DFT results

CaFe₃O₄ (space group Pm3̄m, cubic), ferromagnetic alignment | DFT-HSE06 (remark: doubtful) | computed bandgap: 1.5 eV
TiSnPtS₆ (space group P3m1, trigonal), ε_biax = -1.6% in the (0001) plane | ωB97X | computed bandgap: 5.3 eV
tin ditelluride (space group R3̄m, rhombohedral) | HSE06+D3(BJ) | computed bandgap: 0.0 eV
ordered MgSn₀.₇₅Ge₀.₂₅P₂ (space group P1, triclinic) | DFT-PBEsol | computed bandgap: 1.3 eV
Ag2ZnSiSSe3 (space group Cm), +2.4% biaxial strain in the (001) plane, other dimensions held | B3LYP | computed bandgap: 2.1 eV
GaAl₂Sb₃ (space group P3m1, trigonal) | DFT-PBEsol | computed bandgap: 0.6 eV
BaPdC₂O₆ (space group R3̄m, rhombohedral) | DFT-HSE06 | computed bandgap: 0.0 eV
MnFe₃PtNi (space group Pmm2, orthorhombic) | SOGGA (remark: doubtful) | computed bandgap: 0.0 eV